the aqueous equilibrium [NiCl3(H2O)3]⁻ ⇌ [NiCl3(OH)(H2O)2]²⁻ + H⁺ by PBE0-D3(BJ)/SMD//B3LYP-D4 with 12 explicit outer waters (remark: the same calculation in ωB97M-V/SMD missed its lab check; the method's mean absolute error on like measurements is 2.2 log units; a species may have a lower form) -> −log K_a at 25 °C 10.0
zinc-blende AlAs (F-43m), interstitial P by hybrid DFT (HSE06) (remark: a lower state may be missing; the guest may have taken a host atom's site; a further charge may be stable; this method missed its lab check) -> most positive thermodynamically stable charge state 1 e
saddle point for gas-phase formation of Ti(SiBrCl₂)Br₃ from TiBr₄ and SiCl₂ by insertion, on the singlet potential energy surface by ωB97X-D3(BJ) -> imaginary frequency ν‡ (absolute value) 138 1/cm, additional inter-reactant Ti–Cl bond distance 2.54 Å, MBO of the extra Ti–Cl bond between the two reactants 0.54, q_Hirshfeld (first reactant fragment) -0.01 e
gas-phase ion-pair dissociation e⁻ + InCl₂(OH) → InCl(OH)⁺ + Cl⁻ + e⁻ by B2GP-PLYP-D3(BJ)//ωB97X-D3(BJ) (remark: not checked against measurements) -> thermodynamic threshold (T = 0 K) 8.07 eV
anatase TiO₂ co-doped with 2 Y and 1 Mo on Ti sites per 8 formula units, lowest-energy configuration found, zero stress, space group P1 by HSE06 on r²SCAN+rVV10 geometries (remark: not checked against measurements; the anatase cell is partly reconstructed) -> calculated bandgap 3.57 eV
fluorinated bixbyite Y2O3(111), with 3.1 bridging F per nm², surface F atom (bonded to 2 Y; level with the surface's top heavy atom; one of 2 alike) by r²SCAN+rVV10 -> smallest bonded F–Y distance 2.33 Å, F-Y bond length (max) 2.39 Å
HCHO* -> CH₂* + O* on RhSi(011) with the MnP structure, Si-terminated, in the b < a < c setting by rev-vdW-DF2 (remark: not checked against measurements) -> reaction energy relative to isolated adsorbed species, without coadsorbate interactions 0.35 eV
a-TiO₂ with an OH site density of 4.1 sites/nm², bis(ethylcyclopentadienyl)ruthenium adsorbed on a full inhibitor layer of (dimethylamino)trimethylsilane (bound by SiMe3(NMe2) + H* → SiC3H9* + C2H7N; 3.4 per nm²), less one molecule per cell,, 1.46 nm² supercell by HSE06-D3(BJ)//r²SCAN+rVV10 (remark: not checked against measurements; one patch of a glass that a learned potential made) -> adsorption energy of the intact molecule, negative when bound -1.04 eV
4H-SiC, Cᵢ-P(Si) complex, 4H polytype, charge +1, Cs symmetry, local vibrational mode: the 2nd highest of 4, mainly a stretch of C-P by DFT (r2SCAN) (remark: the ground state's spin is unsure) -> change in harmonic wavenumber when one carbon-12 atom 1.36 Å from the defect's carbon is replaced by carbon-13 -30.4 1/cm
InGaZnO₄ (P2/m, #10), Va(O)-Mg(Zn) complex, cation-ordered structure, O site coordinated by 3 In + 1 Zn, average distance 2.12 Å, total magnetic moment 1 μB for q = +1 and 0 μB for q = 0, metastable configuration for q = 0 by DD-r²SCAN (remark: one charge is never the lowest (negative U); the pair isn't bound at some charges) -> mass-weighted displacement ΔQ between charge states +1 and 0 3.73 amu^½ Å, largest atom displacement on changing charge state, +1/0 0.18 Å
IrCl₃ adsorbed on the Ir (111) facet by r²SCAN+rVV10//rev-vdW-DF2 (remark: the same calculation in rev-vdW-DF2 missed its lab check) -> chemisorption or physisorption energy (negative if bound) -4.99 eV, reaction energy of formation from solid iridium, gaseous HCl and gaseous H₂ -1.68 eV
gaseous SiFClI2, name: chlorofluorodiiodosilane by CCSD(T)//ωB97X-D3(BJ) (remark: not checked against measurements) -> EA_vert 0.03 eV, adiabatic electron affinity E_ea 1.38 eV, vertical detachment energy of the anion 2.61 eV
gaseous NbI4 by ωB97X-D3(BJ) -> magnitude of the dipole moment 0.01 D
bare Ru(0001), reaction ethanedithiol → C2H5S2* + H* (by C-H scission; ethanedithiol = 1,2-ethanedithiol), 1.01 nm² cell, gas at 10 Pa by transition-state theory on rev-vdW-DF2//r²SCAN+rVV10 (remark: this method missed its lab check on sticking probabilities; with estimated vibrations) -> log10 of the rate constant from the adsorbed state in s⁻¹ at 250 °C 8.6
hydroxylated (1̄11)-oriented monoclinic HfO₂ surface with 2.3 × 10¹⁴ terminal and 2.3 × 10¹⁴ bridging OH per cm², band of the torsion of CH3 bonded to Si (one mode per cell) at the reacting site after the step O-H* + SiMe2(NMe2)2 → O-SiMe2(NMe2)* + HNMe2, cell area 1.3 nm² by r²SCAN+rVV10 (remark: the product may have lower forms; less sure, as it couples to atoms that were held) -> relative contribution of the named vibration to the band 66 %
clean Mo(110) surface, reaction MoCl5 → MoCl4* + Cl* at a full inhibitor layer of benzaldehyde (bound by benzaldehyde → C7H5O* + ½ H2; 2.0 per nm²), less one molecule per cell,, A = 1.54 nm², P = 10 Pa by transition-state theory on rev-vdW-DF2//r²SCAN+rVV10 (remark: not checked against measurements; an upper limit; with estimated vibrations) -> log10 γ (γ = reaction probability per collision) at 400 °C 0.0
initially bare Si(100), with buckled dimers (p(2×2)), after adsorbing 8.5 H per nm², reaction H(g) → H(surface), 1.18 nm² cell by r²SCAN+rVV10 (remark: this method missed its lab check on metals; a rebuilt layer, which a real surface needn't reach) -> avg. reaction energy, zero to current coverage -3.22 eV
B-Ta₂O₅ (C2/c, #15), Zr(Ta) by DD-RSH-CAM (remark: this method missed its lab check) -> most positive thermodynamically stable charge state 1 e, lowest charge state that is stable -1 e
amorphous SiCN:H dielectric whose H atomic fraction is 21% (represented by Si₄₆N₃₂C₂₆H₂₈), one H2 molecule, guest in the most stable position of one cell, its centre 2.15 Å from the nearest atom of the empty glass, nearest guest–host pair H–H at 2.15 Å by rev-vdW-DF2 on r²SCAN+rVV10 geometries (remark: not checked against measurements; the glass is a bond-switching model; for the intact gas, which may also react with the glass) -> dissolution energy (referenced to the free gas, negative if favorable) -0.12 eV
amorphous Si₂₈B₆P₄O₇₅ (BPSG, 3 B : 2 P : 14 Si), reaction B-O + HF → B-F + H-O of one molecule with one B-O bond, lowest among the bonds of this kind examined by r²SCAN+rVV10 (remark: barely checked against measurements; the glass is a bond-switching model; probably about 0.2 eV too low, to judge by coupled cluster on molecules; the molecule may have easier ways to react; the attacked bond doesn't fully break) -> reaction barrier measured from the free molecule and the empty glass 0.51 eV
beta-Si3N4 (P63/m), Ti on Si's site next to a vacancy of N, charge -2, spin 1/2, on the N site with 3 Si at a mean 1.74 Å, about Cs symmetry, nucleus: Ti with 3 N at 2.00 to 2.02 Å, part of the defect and with the most spin by DD-PBE0 on HSE06 geometries -> atomic spin population (Voronoi partitioning) 0.829 electrons
Mn at the Rh(111)/β-Si₃N₄(0001) coincidence interface, one impurity atom per 1.56 nm², near-coincidence match of 25:3 surface cells, in-plane rotation 30°, misfit accommodated by straining Si₃N₄ 2% and 2% by DFT (PBEsol) (remark: not checked against measurements; an idealized interface, with no sites tried inside the Si3N4) -> segregation energy at the most stable site, relative to a substitutional site in bulk Rh (negative = favorable segregation) -0.17 eV
amorphous indium zinc oxide with an atomic In:Zn ratio of 1:1, O atom (neighbours Zn at 1.93 Å (which has 4 O), In at 2.04 Å (5 O), In at 2.13 Å (6 O)), quenched structure 1, no defects, broadening of 1 eV, energy axis shifted so the ZnO peak matches experiment by r²SCAN with half a core hole (remark: such values missed their lab check; a learned potential made the glass) -> O K-edge absorption threshold (taken at a cross-section of 0.25 Mb) 531.22 eV, center of gravity of the O K-edge absorption from 528 to 548 eV 538.47 eV, 1st peak energy in O K-XANES (of 4 peaks) 533.0 eV, O K-edge XAS peak position (peak 2 of 4) 534.6 eV, energy of the 3rd of 4 peaks in the O K-edge XAS spectrum 538.5 eV, O K-edge NEXAFS peak position (4th of 4) 547.3 eV
bare (100) face of TiN, reaction [C6H5N]H* + Ru(EtCp)(dmpd) → [C6H5N]Ru(EtCp)* + Hdmpd (Ru(EtCp)(dmpd) = (2,4-dimethylpentadienyl)(ethylcyclopentadienyl)ruthenium) at a full inhibitor layer of aniline (bound by aniline → C6H6N* + ½ H2; 4.5 per nm²), less one molecule per cell,, 1.78 nm² supercell by r²SCAN+rVV10 (remark: not checked against measurements; from a constrained structure, not a true saddle) -> transition-state level, with the zero of energy at the separated reactants 4.17 eV
a Si dangling bond (backed by three O) near the interface of SiO2 on Si(110), 4.3 Å into the amorphous SiO2 from interface 2, total charge 0, reaction: Si• + H2 → Si-H + H by HISS (remark: one path at one site in one model; the products have a lower arrangement; the same calculation in HSE06 missed its lab check) -> reverse activation energy 0.15 eV
amorphous SiO2 with 4.1 OH per nm², Zr atom (in C12H34N4Zr; bonded to 4 N, and to O of the surface) of reacted Zr(NEtMe)4 (turned into C12H34N4Zr (with H2 from the slab, on O)), coverage 0.69 per nm² by r²SCAN on r²SCAN+rVV10 geometries (remark: one small patch, and a learned potential made the glass; the surface is metastable, as it has a lower form; other products may be lower) -> ground-state partial charge on Zr from Bader analysis 2.44 e, final-state partial charge on Zr from Bader analysis, including the charge of the core hole 2.39 e, adsorbate's uptake of Bader electrons in response to core ionisation (overstates the charge transfer) 0.20
amorphous-phase Al₂O₃, one Ar atom, diffusion bottleneck of a single cell, in an Al5O5 ring, centered 1.87 Å from the closest atom of the guest-free glass, closest contact d(Ar–O) = 2.41 Å by r²SCAN on r²SCAN+rVV10 geometries (remark: not checked against measurements; a learned potential made the glass; bonds of the glass change) -> permeation barrier (highest point on the lowest-barrier path through the glass, relative to the free gas) 5.41 eV, activation energy for diffusion, from the most stable site to the top of the easiest path through the glass 4.36 eV
polar orthorhombic (Pca21) ZrO₂ with Cr on 12.5% of the cation sites and compensating vacancies on 3.12% of the O sites, fully relaxed, single Zr₂₈Cr₄O₆₂ SQS by DFT (PBEsol) (remark: not checked against measurements) -> arithmetic mean of the Voigt and Reuss bulk moduli 201 GPa, isotropic aggregate shear modulus, (G_V + G_R)/2 85 GPa
decomposition of adsorbed Al(Me-amd)Cl to adsorbed AlCl and adsorbed Me-amd on CoAl(110) terminated by both Al and Co, Me-amd: N,N'-dimethylacetamidinate by rev-vdW-DF2 -> TS Al···N distance (bond cleavage) 2.66 Å, ν‡ (magnitude of the imaginary frequency, fixed slab) 57 1/cm, net Bader charge of the adsorbate at the transition state 0.03 e, ZPE correction to E_a,fwd 0.00 eV
a free-standing (001) film of 8 cation layers cut from polar orthorhombic (Pca21) Hf0.5Zr0.5O2, polar axis c, Hf and Zr in alternate planes, with 1 × (OH⁻ added on the positive face and H⁺ added on the negative face) per 26 Å² cell by r²SCAN+rVV10 (remark: the same calculation in HSE06 missed its lab check; sensitive to the arrangement of H; the k-mesh can miss a band edge) -> ionization energy from the bulk VBM at the positive polar surface 6.91 eV, ionisation potential from the bulk valence band maximum at the negatively polarised face 6.62 eV
OH-terminated β-Ga₂O₃(010) (5.8 terminal and 5.8 bridging groups per nm²) with 4.4 HCl adsorbed per nm², 1.37 nm² surface cell by HSE06//r²SCAN+rVV10 -> valence band maximum of the slab's upper half relative to vacuum -8.24 eV, CBM of the slab's upper half vs. vacuum -4.18 eV
amorphous indium gallium oxide with an atomic In:Ga ratio of 1:1, O atom (bonded to 1 In and 2 Ga; 2.87 Å from the defect) at interstitial H (charge -1; as H on metal; nearest metals Ga at 1.8 Å, In at 2.0 Å, In at 2.7 Å, In at 3.1 Å and In at 3.4 Å) by DFT (r2SCAN) (remark: not checked against measurements; a learned potential made the glass; usually not the lowest form at this charge; includes a lasting rearrangement of the glass; without the cell's charged background, about 0.2 eV higher per unit of positive charge; with the core hole its sign may differ) -> initial-state contribution to the O 1s binding energy shift from the average over O atoms in the defect-free film -0.26 eV, initial-state O 1s core-level binding energy shift relative to the same atom in the defect-free structure -0.29 eV